magnesium iron vanadium oxide MgFe7V4O16 (space group P2/m) by r2SCAN meta-GGA -> formation energy -2.09 eV/atom